Calculations on P42/ncm AuBr(001) on Fm-3m CsH(100) with r2SCAN+rVV10 with HSE06 band edges yield a valence band lineup (AuBr measured from CsH) of -1.41 eV and a conduction band lineup (AuBr measured from CsH) of -2.13 eV.
With r2SCAN+rVV10 with HSE06 band edges, we obtain for the trigonal AgScSe2(10-10)/orthorhombic AlGaN2(110) [wurtzite (10-10)] heterojunction a valence band lineup (AgScSe2 measured from AlGaN2) of 1.89 eV and a conduction band lineup (AgScSe2 measured from AlGaN2) of -1.15 eV.
With r2SCAN+rVV10, we obtain for a fcc Ag(100)/cubic KCl(100) junction (remark: this method failed a lab check: work of separation) an interfacial work of separation of 0.362 J/m2.
With r2SCAN+rVV10, we obtain for a hexagonal Zr(0001)/hexagonal Hf3Al3C5(0001) junction an interfacial work of separation of 4.14 J/m2, a closest atomic contact across the interface of 2.95 angstrom and a contact potential Vc of 1.09 eV.
With r2SCAN+rVV10, we obtain for a cubic ZnSe(110)/fluorite ThO2(110) junction, fit 3 an interfacial work of separation of 0.526 J/m2, a closest atomic contact across the interface of 1.91 angstrom and an interfacial dipole energy of 1.75 eV.
Calculations on the cubic C(110)/trigonal GeO2(10-11) heterojunction with r2SCAN+rVV10 with HSE06 band edges yield a valence band lineup (C measured from GeO2) of 0.890 eV and a conduction band lineup (C measured from GeO2) of 0.763 eV.
With r2SCAN+rVV10, we obtain for a bcc Nb(110)/rhombohedral NaLuS2(10-14) junction (remark: this method failed a lab check: work of separation) an interfacial work of separation of 1.38 J/m2.
With r2SCAN+rVV10, we obtain for monolayer WS2 on Mo(110) a work of separation without relaxation of 1.61 J/m2, an interface distance d of 2.38 angstrom, a contact work function of 4.70 eV and a vacuum-level shift ΔE_vac upon sheet adsorption of -0.172 eV.
With r2SCAN+rVV10, we obtain for a tetragonal Ba2CaWO6(110)/cubic SrS(100) junction an interfacial work of separation of 1.34 J/m2, a closest atomic contact across the interface of 2.54 angstrom and an interfacial dipole energy of -0.722 eV.
Calculations on a bcc Mo(110)/orthorhombic NiGe(101) junction, fit 3 with r2SCAN+rVV10 yield an interfacial work of separation of 4.09 J/m2, a closest atomic contact across the interface of 2.44 angstrom and a contact potential Vc of 0.101 eV.
Calculations on the rhombohedral MgTiO3(0001)/cubic GaSb(111)A heterojunction with r2SCAN+rVV10 with HSE06 band edges yield a valence band lineup (MgTiO3 measured from GaSb) of -4.47 eV and a conduction band lineup (MgTiO3 measured from GaSb) of 0.179 eV.
Calculations on monolayer MoSi2N4 on Mo(111) with r2SCAN+rVV10 with HSE06 band edges (remark: this method failed a lab check: a barrier's change between two contacts, against spectra) yield an n-type barrier height of -0.0126 eV and a p-type barrier height of 2.39 eV.
With r2SCAN+rVV10, we obtain for a tetragonal Sr2TiO4(001)/rhombohedral Ba2BiSbO6(01-12) junction a closest atomic contact across the interface of 2.46 angstrom.
With r2SCAN+rVV10, we obtain for a TaN(10-10) [P-62m]/cubic TiN(100) junction, fit 2 an interfacial work of separation of 3.21 J/m2, a closest atomic contact across the interface of 2.07 angstrom and a contact potential Vc of 1.60 eV.
Calculations on R-3m Sb2Te3(0001) on P-3m1 La2O3(01-11) with r2SCAN+rVV10 yield an interfacial work of separation of 0.370 J/m2, a closest atomic contact across the interface of 3.12 angstrom and an interfacial dipole energy of 0.254 eV.
With r2SCAN+rVV10, we obtain for a hexagonal Nb3Se4(10-10)/tetragonal Ba2OTe(001) junction (remark: this method failed a lab check: work of separation) an interfacial work of separation of 0.881 J/m2.
With r2SCAN+rVV10, we obtain for a cubic Nb3Ge(111)/rhombohedral CsICl2(01-12) junction (remark: this method failed a lab check: work of separation) an interfacial work of separation of 2.34 J/m2.
Calculations on the orthorhombic YFeO3(001)/cubic SrTiO3(110) heterojunction with r2SCAN+rVV10 with HSE06 band edges yield a valence band lineup (YFeO3 measured from SrTiO3) of 0.677 eV and a conduction band lineup (YFeO3 measured from SrTiO3) of 0.972 eV.
With r2SCAN+rVV10, we obtain for a rhombohedral Zr3O(0001)/trigonal MgBr2(0001) junction (remark: this method failed a lab check: work of separation) an interfacial work of separation of 0.223 J/m2.
With r2SCAN+rVV10 with HSE06 band edges, we obtain for Cu(001) on top of ZrO2(110) (polar orthorhombic hafnia structure) an n-type barrier height of 2.13 eV. In experiments on Cu on ZrO2, the Schottky barrier for electrons is 3.25 eV (ALD film on (100) Si, internal photoemission).
With r2SCAN+rVV10 with HSE06 band edges, we obtain for the orthorhombic BaSiN2(010)/rhombohedral LaAlO3(10-14) heterojunction a valence band lineup (BaSiN2 measured from LaAlO3) of 4.73 eV and a conduction band lineup (BaSiN2 measured from LaAlO3) of 3.62 eV.
With r2SCAN+rVV10 with HSE06 band edges, we obtain for cubic SrTl(110) deposited on hexagonal In2Se3(10-10) (remark: this method failed a lab check: a barrier's change between two metals on one substrate) an n-type barrier height of 0.183 eV and a p-type barrier height of 1.68 eV.
Calculations on Fm-3m Rb2O(111) on P-1 In4Sn3O12(001) with r2SCAN+rVV10 with HSE06 band edges yield a valence band lineup (Rb2O measured from In4Sn3O12) of 2.49 eV and a conduction band lineup (Rb2O measured from In4Sn3O12) of 2.46 eV.
Calculations on Pt(111) on top of HfO2(100) (polar orthorhombic hafnia structure) with r2SCAN+rVV10 yield an interface spacing of 1.79 angstrom.
With r²SCAN, we obtain for titanium(III) nitride (TiN) an epitaxial strain on GaN(0001) at the optimal symmetry-conserving lattice match of 6.4 %, a minimum coincidence cell area A_min on GaN(0001) for misfit up to 2% of 132 Å², a misfit strain for the best simple symmetry-preserving match to GaN(0001) of 6.4 % and a strain ε at the optimal simple lattice match with GaN(0001) of 6.4 %.
With r2SCAN+rVV10, we obtain for an orthorhombic Ir2Si(001)/hexagonal WC(10-11) junction an interfacial work of separation of 4.86 J/m2, a closest atomic contact across the interface of 2.11 angstrom and a contact potential Vc of 0.966 eV.
Calculations on cubic LaSn3(111) deposited on rhombohedral KDyS2(0001) with r2SCAN+rVV10 with HSE06 band edges (remark: this method failed a lab check: a barrier's change between two metals on one substrate; 4f levels left out) yield an n-type barrier height of 2.86 eV and a p-type barrier height of 0.302 eV.
With r2SCAN+rVV10, we obtain for P-6m2 GaSe(0001) on R-3m SnSb2Te4(0001) an interfacial work of separation of 0.218 J/m2, a closest atomic contact across the interface of 3.74 angstrom and an interfacial dipole energy of -0.0225 eV.
Calculations on the Si(110)/Ti5Si3 interface with r2SCAN with HSE06 band edges (remark: this method failed a lab check: a barrier's change on adding atoms) yield an n-type barrier height of 0.316 eV and a p-type barrier height of 0.803 eV.
Calculations on Pca21 ZrO2(110) on Fm-3m GeTe(110) with r2SCAN+rVV10 yield an interfacial work of separation of 0.771 J/m2, a closest atomic contact across the interface of 1.89 angstrom and an interfacial dipole energy of -1.61 eV.
Calculations on the hexagonal GaN(10-10)/CaFe2O4-type SrIn2O4(101) heterojunction with r2SCAN+rVV10 with HSE06 band edges yield a valence band lineup (GaN measured from SrIn2O4) of 1.75 eV and a conduction band lineup (GaN measured from SrIn2O4) of 1.46 eV.
With r²SCAN, we obtain for the CdTe(110)/K interface an interface energy per unit area of -1.87 J/m2.